First-principles data

molybdenum [#229], decohesion at a (100) layer of copper atoms substituting for molybdenum, copper sheet concentration 2.52/nm², equivalent to 1 in every 4 primitive planar cells, neutral supercell, split at an interlayer distance of 1.58 Å / RPBE on rescaled r2SCAN geometries (remark: the same calculation in r2SCAN missed its lab check; may be of another magnetic state) / change in relaxed work of separation per Cu atom (bulk-to-surface segregation energy, negative if embrittling): -1.90 eV / relative change in relaxed cleavage energy compared with the pristine crystal: -12.7 %
elemental rhodium [#225], decohesion at a (111) layer of copper atoms substituting for rhodium, copper sheet concentration 4.0/nm², equivalent to 1 in every 4 primitive planar cells, neutral supercell, split at an interlayer distance of 2.19 Å / r2SCAN (remark: this method missed its lab check; r2SCAN probably overstates the clean faces' magnetism) / change in relaxed work of separation per Cu atom (bulk-to-surface segregation energy, negative if embrittling): -0.29 eV / relative change in relaxed cleavage energy compared with the pristine crystal: -4.0 %